crystal; functional; remark; adiabatic ionization energy (the cation is rearranged) [eV]
gaseous CF3CF2CFCF2CF3; ωB97M-V//ωB97X-D3(BJ); not checked against measurements; 9.25